At the r2SCAN+rVV10 level, rhombohedral KNbSe$_{2}$ (11$\bar{2}$0) in R3m, No. 160 shows an IP of 2.9 eV.
According to r2SCAN+U, the (110) surface of Y3Al3Mo2O12 in Ia-3d has an IP of 4.4 eV.